Computed values

With r2SCAN, we obtain for Pd<sub>6</sub>AgAu in #12 a NN Pd–Ag separation of 2.79 Å, a shortest Pd–Pd bond length of 2.79 Å and a NN Pd–Au separation of 2.80 Å. Calculations on YAg<sub>8</sub>In<sub>3</sub> in #156 with r2SCAN yield a formation enthalpy of -0.1 eV atom⁻¹. Calculations on Ti<sub>3</sub>Fe<sub>3</sub>Ge<sub>2</sub>Si in #189 with r2SCAN (remark: metallic, and in good metals electrons carry most of the heat) yield a bulk-to-shear modulus ratio of 1.64, a longitudinal speed of sound of 6.43 km s⁻¹, a v<sub>t</sub> of 3.73 km s⁻¹, an average speed of sound of 4.14 km s⁻¹, a Θ<sub>D</sub> of 515 K and a minimum lattice thermal conductivity of 1.4 W/m-K. Calculations on FeNiRh<sub>4</sub>Al<sub>2</sub> in #123 with HSE06 yield a calculated band gap of 0.0 eV. Calculations on Mn<sub>6</sub>FeCo<sub>5</sub> in #71 with r2SCAN yield a rigidity modulus of 105 GPa, a Young's modulus of 261 GPa, a Poisson's ratio (μ) of 0.25, a ρ of 7.94 g/cm^3, a bulk modulus (K) of 171 GPa and a universal elastic anisotropy index of 0.33. Calculations on antiperovskite Y<sub>3</sub>InC with r2SCAN (remark: metallic, and in good metals electrons carry most of the heat) yield a bulk-to-shear modulus ratio of 1.19, a longitudinal speed of sound of 5.67 km s⁻¹, a v<sub>t</sub> of 3.57 km s⁻¹, an average speed of sound of 3.93 km s⁻¹, a Θ<sub>D</sub> of 407 K and a minimum lattice thermal conductivity of 0.86 W/m-K. Calculations on YPd<sub>5</sub>Si in #123 with r2SCAN yield a CIELAB lightness of 80, an a* (CIELAB colour) of -3, a colour coordinate b* of 1 and a C* (CIELAB color) of 3. Calculations on HfNb<sub>2</sub>Te<sub>2</sub> in #139 with r2SCAN+rVV10 yield a volume-normalised absorption cross-section of a small spherical particle in water over 400–700 nm of 12 μm²/μm³ and a volume-normalised absorption cross-section of a small spherical particle in water over 700–1350 nm of 7.3 μm²/μm³. With r2SCAN+rVV10, we obtain for OsOF<sub>5</sub> in #33 a net magnetization of 0.1 μB/atom. With HSE06, we obtain for CsTiVF<sub>6</sub> in #74 a magnitude of the largest V magnetic moment within atomic spheres of 2.25 μB and a magnitude of the largest Ti magnetic moment within atomic spheres of 0.74 μB. With r2SCAN, we obtain for La<sub>2</sub>CuAu<sub>4</sub>Ga<sub>3</sub> in #115 a bulk modulus of 102 GPa. With r2SCAN+rVV10, we obtain for Ba2BiS3 in Immm a reflectance dip wavelength of 430 nm and a dip reflectance of 21 %. Calculations on Os-189 Mossbauer data on La<sub>2</sub>Os<sub>2</sub>Cl in #194 with r2SCAN+rVV10 yield an Os isomer shift relative to a ¹⁸⁹Ir source of -2.33 mm/s. Calculations on Hf<sub>2</sub>Al in #194 with r2SCAN yield an ε″ (interband, 0.5 eV) of 30, an ε″ (interband, 0.75 eV) of 18, an ε″ (interband, 1 eV) of 23, an ε″ (interband, 1.25 eV) of 28, an ε″ (interband, 1.5 eV) of 24 and an ε″ (interband, 2 eV) of 16. With r2SCAN+rVV10, we obtain for K2ZrTeS2 in Cmcm an energy separation ΔE to the next valence band of 0.42 eV. Calculations on Ta<sub>8</sub>Nb<sub>21</sub> in #87 with r2SCAN yield a formation enthalpy of 0.0 eV atom⁻¹. With r2SCAN, we obtain for Sc<sub>3</sub>PS<sub>2</sub> in #71 a CIELAB lightness of 46, an a* (CIELAB colour) of 11, a colour coordinate b* of -13 and a C* (CIELAB color) of 17. With r2SCAN+rVV10, we obtain for 1T-TaSe2 in P-3m1 an average Bader volume of Ta of 13.5 Å^3 and an average Bader volume of Se of 26.4 Å^3. Calculations on NbP<sub>2</sub>S<sub>8</sub> in #118 with r2SCAN yield a niobium 4d occupation number per atom of 4.0, a DOS-weighted average of E − E<sub>VBM</sub> over occupied Nb 4d states of -3.03 eV, a phosphorus 3p occupation number per atom of 2.8, a sulfur 3p occupation number per atom of 4.4 and a DOS-weighted average of E − E<sub>VBM</sub> over occupied S 3p states of -3.44 eV. With r2SCAN, we obtain for Ba5Ag6 in Cmmm a C44 of 12.1 GPa, a C55 of 14.7 GPa and a C66 of 14.1 GPa. Calculations on Ba<sub>2</sub>PtCu<sub>6</sub>Ga in #166 with r2SCAN yield an unscreened free-carrier plasma energy ħω_p of 3.27 eV, a lowest principal unscreened plasma frequency of 3.22 eV, a lowest plasmon excitation energy of 10.20 eV, a quasi-static Q<sub>LSPR</sub> (−ε<sub>1</sub>/ε<sub>2</sub>) at 633 nm of 0.39, a solar absorptance of an opaque sample of 43 % and a T<sub>vis</sub> of a 10 nm film of 31 %. Calculations on Nb<sub>2</sub>CrMn<sub>3</sub> in #166 with r2SCAN yield an average Bader volume of Nb of 15.5 Å^3, an average Bader volume of Cr of 13.0 Å^3 and an average Bader volume of Mn of 13.6 Å^3. Calculations on BaCaCuTe<sub>3</sub> in #63 with r2SCAN+rVV10 yield a 450 nm reflectance of 22 %, a 550 nm reflectance of 17 %, a 633 nm reflectance of 11 % and a 650 nm reflectance of 10 %. With r2SCAN, we obtain for HfZr<sub>2</sub>Ni<sub>4</sub>Sb<sub>4</sub> in #121 a formation enthalpy of -0.7 eV atom⁻¹.